Relaxed structures from a DFT study of Cu on Ga's site at the threading screw (c-type) dislocation in GaN (P63mc)

They can include metastable forms and reference structures, such as a clean host or a free molecule. Learned potentials proposed many of the starting structures, and made any amorphous part.

The defect in the dipole's cell (CuGa335N336), relaxed in r2SCAN:
672
Lattice="17.5781 -19.2567 2.5678 20.6375 19.2567 -2.5087 0 0 10.3674" pbc="T T T"
N 15.38 13.288 -1.374
N 16.969 10.528 -1.332
N 23.313 10.56 -1.304
N 24.889 13.332 -1.291
N 20.138 10.55 -1.24
N 18.539 13.313 -1.177
N 21.714 13.325 -1.155
N 23.28 16.096 -0.984
Ga 13.754 8.69 -0.913
Ga 26.524 8.731 -0.894
N 20.101 16.087 -0.933
Ga 15.348 11.443 -0.789
Ga 15.352 5.943 -0.66
Ga 24.942 5.973 -0.69
Ga 16.947 8.696 -0.681
Ga 23.336 8.722 -0.672
Ga 24.922 11.479 -0.733
Ga 20.141 8.714 -0.599
Ga 18.535 11.458 -0.611
Ga 21.729 11.469 -0.595
Ga 16.927 14.207 -0.555
Ga 18.553 5.957 -0.513
Ga 21.749 5.97 -0.521
Ga 23.313 14.224 -0.505
Ga 23.361 3.228 -0.363
Ga 20.118 14.214 -0.449
Ga 16.968 3.208 -0.333
Ga 20.167 3.217 -0.289
N 4.24 3.237 -0.246
Ga 18.502 16.958 -0.221
Ga 21.69 16.966 -0.215
Ga 12.201 0.461 0.017
Ga 15.397 0.466 -0.013
Ga 18.593 0.468 -0.005
Ga 21.789 0.476 -0.006
N 32.81 3.242 0.019
N 7.49 3.226 0.061
N 9.261 0.387 0.234
Ga 2.622 2.287 0.239
Ga 23.408 -2.267 0.369
Ga 5.821 2.285 0.357
Ga 34.443 2.274 0.406
N 28.272 -3.201 0.504
Ga 13.83 -2.28 0.478
N 9.052 5.944 0.504
N 31.232 5.985 0.473
Ga 26.61 -2.259 0.613
N 29.582 3.256 0.631
Ga 31.252 2.304 0.695
N 10.621 8.696 0.698
N 29.655 8.741 0.731
Ga 24.992 -5.019 0.778
N 8.945 -3.14 0.775
N 10.74 3.209 0.807
N 7.426 -5.919 0.917
Ga 12.244 -5.017 0.905
Ga 10.633 -2.24 0.935
Ga 9.049 2.383 0.872
Ga 7.392 5.028 0.874
Ga 32.873 5.038 0.855
N 28.064 5.981 0.919
N 12.225 5.938 0.972
N 13.796 8.69 1.043
Ga 10.65 -7.763 1.138
Ga 26.569 -7.792 1.083
N 26.484 8.739 1.061
Ga 28.157 -5.018 1.2
N 31.397 -3.203 1.173
Ga 8.986 7.773 1.151
N 15.391 11.437 1.164
N 24.895 11.501 1.222
N 5.805 -3.16 1.317
N 26.522 3.165 1.309
Ga 29.712 5.049 1.311
N 15.379 5.915 1.297
N 24.915 5.951 1.265
N 16.969 8.684 1.274
N 23.318 8.72 1.283
N 18.551 11.466 1.343
Ga 9.06 -4.979 1.361
N 13.807 3.133 1.435
Ga 10.584 5.019 1.391
N 18.562 5.929 1.442
N 21.742 5.944 1.434
N 20.143 8.705 1.355
N 21.723 11.481 1.359
N 16.968 14.229 1.4
N 23.3 14.256 1.45
Ga 7.475 -7.765 1.495
Ga 29.741 -7.803 1.453
N 34.508 -3.17 1.543
Ga 29.775 -2.209 1.536
Ga 12.166 7.78 1.539
Ga 28.114 7.815 1.538
N 20.129 14.239 1.505
N 28.365 0.35 1.615
N 16.984 3.161 1.624
N 23.356 3.176 1.593
Ga 31.328 -5.056 1.708
N 7.158 -0.367 1.665
N 20.171 3.174 1.667
Ga 13.757 10.529 1.654
Ga 26.519 10.572 1.712
N 18.53 16.996 1.734
N 21.698 17.003 1.74
Ga 5.87 -5.027 1.784
N 4.153 -0.388 1.811
Ga 28.161 2.296 1.807
Ga 26.543 5.05 1.796
Ga 15.351 7.777 1.841
Ga 24.935 7.808 1.839
Ga 7.39 -2.25 1.889
N 1.007 -0.407 1.864
N 32.869 -0.384 1.91
N 36.047 -0.408 1.941
N 15.423 0.393 1.943
N 25.017 0.4 1.904
Ga 13.757 5.023 1.866
Ga 16.951 10.523 1.899
Ga 23.332 10.56 1.925
Ga 15.364 13.253 1.858
Ga 24.921 13.323 1.937
N 12.255 0.289 1.973
N 18.605 0.415 1.951
N 21.8 0.42 1.951
Ga 18.55 7.787 1.995
Ga 21.743 7.802 1.995
Ga 20.138 10.547 1.99
N 29.594 -0.289 2.081
Ga 12.234 2.218 2.051
Ga 16.958 5.038 2.093
Ga 23.351 5.054 2.068
Ga 18.533 13.289 2.053
Ga 21.725 13.304 2.074
Ga 4.238 -2.278 2.191
Ga 32.893 -2.303 2.186
Ga 24.965 2.303 2.249
N 2.611 2.351 2.195
Ga 20.156 5.047 2.153
Ga 23.309 16.06 2.242
N 15.385 -16.027 2.319
N 18.599 -16.024 2.259
N 17.024 -2.336 2.272
N 20.22 -2.328 2.251
N 23.426 -2.329 2.326
Ga 8.802 0.344 2.311
Ga 15.39 2.286 2.312
N 5.799 2.38 2.306
Ga 20.112 16.045 2.294
N 13.841 -2.36 2.43
Ga 18.577 2.297 2.387
Ga 21.77 2.304 2.377
N 34.431 2.34 2.366
N 16.997 -13.288 2.507
N 20.208 -13.286 2.514
N 18.619 -5.07 2.479
N 21.818 -5.065 2.527
N 18.608 -10.548 2.607
N 17.013 -7.81 2.628
N 20.215 -7.807 2.614
N 15.422 -5.077 2.58
N 26.661 -2.351 2.585
Ga 2.588 0.462 2.596
Ga 5.709 0.474 2.587
N 13.791 -13.279 2.657
N 23.422 -13.294 2.694
N 15.404 -10.547 2.684
N 21.815 -10.548 2.684
N 25.017 -5.056 2.733
Ga 13.851 -0.458 2.749
Ga 17.017 -0.453 2.692
Ga 20.2 -0.447 2.688
Ga 23.395 -0.438 2.702
Ga 26.59 -0.445 2.721
Ga 34.465 0.438 2.721
Ga 31.363 0.549 2.706
Ga 37.638 0.452 2.681
N 31.222 2.436 2.667
Ga 17.002 -16.973 2.814
N 13.814 -7.809 2.793
N 23.416 -7.804 2.753
N 8.963 2.27 2.829
N 7.42 5.057 2.828
N 32.846 5.086 2.812
N 25.016 -10.557 2.918
N 12.202 -10.527 2.908
N 12.233 -5.086 2.858
N 10.679 -2.419 2.896
N 26.604 -7.806 3.039
Ga 18.624 -3.2 2.97
Ga 21.812 -3.192 3.003
Ga 4.195 3.211 2.981
Ga 15.412 -14.224 3.132
Ga 18.602 -14.222 3.065
N 10.609 -7.763 3.095
Ga 15.449 -3.207 3.062
Ga 10.718 -0.533 3.105
N 9.032 7.762 3.109
Ga 21.789 -14.223 3.15
Ga 17.014 -11.469 3.239
Ga 20.2 -11.467 3.241
Ga 17.031 -5.958 3.2
Ga 20.213 -5.952 3.177
N 28.206 -5.074 3.157
Ga 25.011 -3.173 3.176
Ga 32.871 3.21 3.247
Ga 15.431 -8.715 3.34
Ga 18.615 -8.712 3.255
Ga 21.799 -8.709 3.321
Ga 23.396 -5.945 3.305
N 9.007 -4.986 3.322
Ga 7.374 3.177 3.273
N 29.635 5.042 3.272
Ga 13.828 -11.461 3.388
Ga 23.383 -11.472 3.404
N 29.787 -7.809 3.41
Ga 13.855 -5.968 3.381
Ga 12.303 -3.236 3.361
N 10.629 4.968 3.353
Ga 24.976 -8.717 3.539
N 7.43 -7.748 3.452
N 29.938 -2.481 3.49
N 12.206 7.748 3.497
N 28.068 7.803 3.495
Ga 12.239 -8.695 3.568
Ga 26.561 -5.959 3.61
N 13.79 10.525 3.61
Ga 10.651 -11.452 3.679
Ga 10.654 -5.926 3.724
N 31.412 -5.092 3.659
N 5.838 -4.976 3.743
Ga 28.21 -3.243 3.713
Ga 8.979 5.92 3.728
Ga 31.291 5.956 3.699
N 26.485 10.57 3.668
N 7.422 -2.169 3.848
N 27.969 2.246 3.752
N 13.801 4.983 3.824
N 26.469 5.038 3.752
N 15.38 7.761 3.796
N 24.899 7.802 3.794
N 15.368 13.304 3.809
Ga 9.062 -8.685 3.898
Ga 28.151 -8.722 3.874
Ga 29.647 3.21 3.867
N 18.556 7.778 3.949
N 21.728 7.794 3.949
Ga 10.573 8.693 3.925
N 16.963 10.535 3.852
N 20.134 10.555 3.944
N 23.31 10.564 3.88
N 24.887 13.333 3.894
Ga 29.748 -5.98 4.049
Ga 9.075 -3.16 3.979
N 12.245 2.177 3.996
Ga 10.567 3.135 4
N 16.974 5.01 4.047
N 23.314 5.036 4.022
Ga 29.702 8.728 3.958
N 18.531 13.321 4.009
N 21.71 13.328 4.03
Ga 7.473 -5.924 4.144
N 32.967 -2.265 4.138
N 4.243 -2.231 4.148
N 20.148 5.025 4.107
Ga 28.11 5.977 4.147
Ga 29.727 -0.709 4.158
N 24.883 2.275 4.202
Ga 12.157 5.927 4.199
N 23.276 16.098 4.2
N 15.39 2.246 4.266
N 18.568 2.264 4.341
N 21.738 2.272 4.331
Ga 13.752 8.694 4.27
Ga 26.521 8.733 4.29
N 20.092 16.091 4.252
Ga 31.374 -3.308 4.436
Ga 15.342 11.454 4.394
Ga 5.887 -3.172 4.541
N 2.629 0.5 4.55
N 5.839 0.534 4.521
Ga 26.516 3.248 4.537
Ga 15.35 5.946 4.524
Ga 24.929 5.985 4.494
Ga 16.943 8.702 4.502
Ga 23.331 8.728 4.512
Ga 24.921 11.48 4.451
N 16.984 -0.49 4.647
N 20.166 -0.483 4.642
N 37.651 0.49 4.637
Ga 20.137 8.718 4.585
Ga 18.53 11.464 4.573
Ga 21.726 11.473 4.589
Ga 16.916 14.219 4.63
N 13.78 -0.506 4.705
N 23.317 -0.483 4.655
N 26.385 -0.492 4.67
N 31.294 0.425 4.661
N 34.466 0.478 4.678
Ga 13.748 3.197 4.657
Ga 18.548 5.961 4.67
Ga 21.74 5.976 4.663
Ga 20.113 14.218 4.735
Ga 23.311 14.226 4.679
N 16.995 -16.917 4.771
Ga 34.504 -3.225 4.772
Ga 23.336 3.24 4.818
N 18.604 -3.226 4.925
Ga 7.499 -0.402 4.904
Ga 27.985 0.512 4.879
N 4.241 3.238 4.938
Ga 16.961 3.211 4.85
Ga 20.154 3.223 4.894
N 18.599 -14.176 5.019
N 15.396 -3.229 5.019
N 21.808 -3.225 4.959
Ga 4.245 -0.448 5.044
Ga 18.488 16.963 4.965
Ga 21.684 16.968 4.969
N 15.399 -14.18 5.088
N 21.797 -14.168 5.104
N 20.215 -5.965 5.131
N 25.012 -3.227 5.134
Ga 1.039 -0.46 5.093
Ga 32.859 -0.5 5.132
N 10.463 -0.404 5.087
Ga 24.878 0.51 5.148
N 17.004 -11.442 5.193
N 20.207 -11.44 5.194
N 18.61 -8.703 5.208
N 17.008 -5.965 5.154
Ga 36.063 -0.474 5.173
Ga 12.198 0.462 5.201
Ga 15.39 0.467 5.171
Ga 18.576 0.469 5.179
Ga 21.745 0.48 5.18
N 7.491 3.226 5.245
N 32.804 3.212 5.204
N 13.803 -11.437 5.344
N 15.405 -8.701 5.295
N 21.815 -8.707 5.275
N 13.797 -5.957 5.337
N 23.421 -5.968 5.262
N 12.167 -3.201 5.325
N 23.41 -11.453 5.358
N 9.26 0.387 5.418
Ga 2.623 2.287 5.422
Ga 15.407 -16.059 5.544
Ga 18.593 -16.051 5.487
N 12.199 -8.694 5.525
N 25.016 -8.723 5.495
Ga 17.012 -2.283 5.501
Ga 20.2 -2.28 5.478
Ga 23.384 -2.268 5.549
Ga 5.822 2.285 5.541
N 10.607 -11.453 5.635
N 26.618 -5.965 5.568
Ga 34.45 2.261 5.587
Ga 17.007 -13.302 5.736
Ga 20.19 -13.297 5.743
N 10.589 -5.928 5.684
Ga 18.614 -5.034 5.709
N 28.242 -3.178 5.669
Ga 13.827 -2.281 5.662
N 9.052 5.944 5.687
N 31.233 5.972 5.656
Ga 18.606 -10.544 5.837
N 28.198 -8.734 5.831
Ga 20.206 -7.788 5.844
Ga 15.428 -5.035 5.811
Ga 21.8 -5.032 5.755
Ga 26.557 -2.256 5.779
Ga 31.261 2.212 5.846
N 29.593 3.206 5.815
Ga 13.831 -13.295 5.886
Ga 23.374 -13.305 5.92
Ga 15.423 -10.543 5.915
Ga 21.792 -10.545 5.913
N 9.018 -8.691 5.854
Ga 17.02 -7.789 5.858
N 10.62 8.697 5.882
N 29.657 8.737 5.914
Ga 13.833 -7.785 6.023
Ga 23.391 -7.79 5.982
N 29.785 -5.96 6.004
Ga 24.979 -5.025 5.963
N 8.944 -3.14 5.959
N 10.739 3.209 5.991
Ga 32.868 5.017 6.04
Ga 24.978 -10.559 6.145
Ga 12.238 -10.537 6.136
N 7.425 -5.919 6.101
Ga 12.243 -5.018 6.089
Ga 10.632 -2.24 6.12
Ga 9.049 2.383 6.056
Ga 7.392 5.028 6.058
N 28.07 5.968 6.101
N 12.225 5.939 6.156
N 13.795 8.692 6.226
N 26.487 8.735 6.245
Ga 10.649 -7.763 6.322
Ga 26.567 -7.79 6.266
Ga 8.986 7.772 6.335
N 15.389 11.441 6.347
Ga 28.145 -5.001 6.376
N 31.34 -3.155 6.371
N 24.896 11.5 6.406
Ga 9.059 -4.979 6.545
N 5.804 -3.159 6.501
N 26.508 3.177 6.501
Ga 29.719 5.025 6.482
N 15.378 5.916 6.481
N 24.913 5.955 6.45
N 16.968 8.686 6.457
N 20.141 8.708 6.539
N 23.317 8.722 6.467
N 18.548 11.47 6.527
N 21.722 11.483 6.543
Ga 29.737 -7.795 6.638
N 13.806 3.134 6.619
Ga 10.584 5.019 6.574
N 18.56 5.931 6.625
N 21.739 5.946 6.618
N 16.959 14.24 6.585
N 23.299 14.256 6.634
Ga 7.474 -7.764 6.679
N 34.484 -3.155 6.732
Ga 12.165 7.781 6.722
Ga 28.117 7.806 6.72
N 20.125 14.243 6.688
Ga 29.691 -2.167 6.771
N 7.156 -0.367 6.849
N 16.982 3.162 6.808
N 23.346 3.181 6.777
Ga 13.755 10.531 6.837
Ga 31.312 -5.03 6.883
N 28.187 0.377 6.85
N 20.166 3.176 6.851
Ga 26.521 10.57 6.895
N 18.52 17.002 6.918
N 21.694 17.004 6.924
Ga 5.869 -5.027 6.968
N 0.998 -0.405 7.05
N 4.15 -0.388 6.995
Ga 28.15 2.304 6.972
Ga 13.757 5.024 7.05
Ga 26.541 5.056 6.98
Ga 15.35 7.778 7.024
Ga 24.935 7.811 7.023
Ga 15.36 13.255 7.04
Ga 7.388 -2.249 7.073
N 36.022 -0.403 7.132
N 32.777 -0.345 7.115
N 15.42 0.393 7.127
N 18.599 0.416 7.136
N 21.785 0.422 7.139
N 24.974 0.413 7.11
Ga 16.949 10.525 7.082
Ga 23.331 10.561 7.109
Ga 24.921 13.322 7.121
N 29.439 -0.265 7.214
N 12.253 0.289 7.157
Ga 12.234 2.218 7.236
Ga 18.549 7.788 7.179
Ga 21.742 7.804 7.179
Ga 20.136 10.549 7.174
Ga 18.528 13.295 7.236
Ga 16.957 5.038 7.277
Ga 20.155 5.048 7.338
Ga 23.348 5.057 7.253
Ga 21.723 13.306 7.258
N 18.6 -16.024 7.443
Ga 4.235 -2.277 7.376
N 20.212 -2.327 7.435
Ga 32.86 -2.272 7.369
Ga 24.955 2.312 7.436
N 2.61 2.351 7.379
Ga 23.307 16.061 7.426
N 15.387 -16.029 7.501
N 17.021 -2.336 7.456
N 23.41 -2.326 7.509
Ga 8.801 0.343 7.495
Ga 15.389 2.286 7.496
N 34.431 2.345 7.545
N 5.798 2.38 7.49
Ga 20.105 16.049 7.478
N 13.839 -2.36 7.614
Ga 18.575 2.298 7.571
Ga 21.766 2.306 7.562
N 16.996 -13.289 7.691
N 20.207 -13.287 7.698
N 18.616 -5.071 7.663
N 21.813 -5.066 7.711
N 13.787 -13.289 7.843
N 18.607 -10.549 7.79
N 17.011 -7.811 7.812
N 20.213 -7.808 7.798
N 15.421 -5.078 7.764
N 26.625 -2.341 7.756
Ga 2.583 0.462 7.78
Ga 5.707 0.474 7.771
N 31.221 2.405 7.84
N 23.422 -13.294 7.877
N 15.402 -10.55 7.868
N 21.814 -10.549 7.868
N 23.414 -7.805 7.938
N 25.007 -5.055 7.92
Ga 13.85 -0.458 7.933
Ga 17.014 -0.453 7.877
Ga 20.194 -0.446 7.874
Ga 23.382 -0.436 7.891
Ga 26.587 -0.427 7.871
Ga 34.413 0.445 7.895
Ga 31.155 0.514 7.948
Ga 37.623 0.453 7.865
Ga 17.005 -16.975 7.997
N 13.813 -7.811 7.977
N 12.232 -5.087 8.041
N 8.963 2.27 8.013
N 7.42 5.057 8.012
N 32.844 5.076 7.994
N 25.015 -10.558 8.101
N 12.2 -10.532 8.092
N 10.678 -2.42 8.08
Ga 18.602 -14.222 8.249
N 26.6 -7.809 8.222
Ga 15.447 -3.208 8.246
Ga 18.62 -3.201 8.154
Ga 21.806 -3.192 8.186
Ga 4.195 3.21 8.164
Ga 15.412 -14.228 8.317
Ga 21.789 -14.223 8.334
N 10.608 -7.766 8.279
N 28.189 -5.072 8.334
Ga 10.716 -0.533 8.288
N 9.032 7.761 8.293
Ga 17.014 -11.471 8.423
Ga 20.2 -11.467 8.425
Ga 18.614 -8.713 8.439
Ga 17.029 -5.959 8.384
Ga 20.21 -5.953 8.361
Ga 24.999 -3.17 8.356
Ga 32.863 3.191 8.421
N 29.644 5.049 8.441
Ga 15.43 -8.717 8.524
Ga 21.797 -8.71 8.505
Ga 23.391 -5.947 8.49
N 9.006 -4.987 8.506
Ga 12.302 -3.237 8.545
Ga 7.374 3.176 8.457
N 10.629 4.967 8.537
Ga 13.826 -11.468 8.572
Ga 23.383 -11.472 8.587
N 29.784 -7.805 8.594
N 7.43 -7.749 8.636
Ga 13.854 -5.97 8.564
Ga 24.974 -8.719 8.722
N 29.865 -2.482 8.697
N 12.207 7.746 8.68
N 28.071 7.8 8.677
Ga 12.239 -8.699 8.752
Ga 26.553 -5.963 8.791
N 31.407 -5.091 8.831
N 13.794 10.519 8.793
Ga 10.651 -11.46 8.861
Ga 10.653 -5.928 8.907
N 5.838 -4.977 8.927
Ga 28.17 -3.242 8.902
N 28.054 2.219 8.944
N 26.491 5.019 8.938
Ga 8.979 5.92 8.911
Ga 31.297 5.96 8.881
N 26.486 10.568 8.851
N 7.421 -2.17 9.032
Ga 29.696 3.23 9.04
N 13.803 4.982 9.008
N 15.383 7.758 8.98
N 24.905 7.793 8.979
Ga 9.062 -8.689 9.081
Ga 28.149 -8.722 9.057
N 18.56 7.774 9.133
N 21.733 7.789 9.133
Ga 10.574 8.691 9.109
Ga 29.703 8.728 9.141
Ga 29.739 -5.974 9.227
Ga 9.074 -3.161 9.163
N 12.247 2.176 9.181
Ga 10.568 3.134 9.184
N 16.977 5.007 9.231
N 23.325 5.027 9.207
Ga 7.473 -5.925 9.328
N 4.242 -2.231 9.331
N 32.942 -2.235 9.322
N 20.154 5.021 9.291
Ga 28.12 5.976 9.332
N 15.394 2.245 9.45
N 24.922 2.269 9.388
Ga 12.158 5.925 9.383
N 18.577 2.262 9.526
N 21.758 2.269 9.516
Ga 31.355 -3.314 9.6
Cu 30.077 -0.876 9.6
Ga 5.886 -3.172 9.725
N 2.625 0.5 9.733
N 5.838 0.533 9.704
Ga 26.558 3.227 9.723
N 16.995 -0.489 9.832
N 20.194 -0.481 9.83
N 23.392 -0.477 9.847
N 26.596 -0.459 9.842
N 37.641 0.492 9.82
Ga 13.751 3.196 9.841
N 13.785 -0.506 9.889
N 34.44 0.496 9.852
N 16.993 -16.916 9.954
Ga 34.487 -3.21 9.953
Ga 28.203 0.541 10.005
N 31.207 0.562 9.989
N 18.613 -3.224 10.11
N 21.825 -3.219 10.144
Ga 7.499 -0.402 10.087
N 18.599 -14.176 10.203
N 15.4 -3.228 10.203
Ga 4.243 -0.448 10.227
N 15.4 -14.181 10.272
N 21.797 -14.168 10.288
N 17.011 -5.964 10.338
N 20.22 -5.962 10.315
N 25.049 -3.208 10.322
Ga 1.032 -0.458 10.275
Ga 32.826 -0.457 10.317
Ga 36.045 -0.466 10.348
N 10.464 -0.404 10.27
Ga 24.991 0.496 10.308
N 17.005 -11.441 10.376
N 20.207 -11.439 10.378
N 18.612 -8.702 10.392
N 23.429 -5.962 10.447
N 23.41 -11.452 10.542
N 13.803 -11.44 10.527
N 15.406 -8.701 10.478
N 21.818 -8.704 10.46
N 13.799 -5.957 10.521
N 12.17 -3.2 10.509
Ga 15.404 -16.061 10.728
Ga 18.591 -16.051 10.67
N 12.2 -8.693 10.708
N 25.017 -8.723 10.679
Ga 17.018 -2.282 10.685
Ga 20.211 -2.279 10.663
N 10.61 -11.451 10.818
N 26.626 -5.968 10.751
Ga 17.007 -13.302 10.92
Ga 20.19 -13.297 10.926
N 10.59 -5.927 10.867
Ga 18.617 -5.033 10.893
Ga 21.807 -5.028 10.94
Ga 18.607 -10.544 11.02
N 9.019 -8.691 11.037
N 28.199 -8.737 11.015
Ga 17.021 -7.788 11.042
Ga 20.207 -7.787 11.028
Ga 15.43 -5.034 10.994
Ga 13.828 -13.3 11.067
Ga 23.374 -13.305 11.103
Ga 15.423 -10.544 11.098
Ga 21.793 -10.544 11.097
Ga 13.835 -7.785 11.207
Ga 23.394 -7.787 11.166
N 29.796 -5.971 11.185
Ga 24.979 -10.559 11.329
Ga 12.24 -10.536 11.319
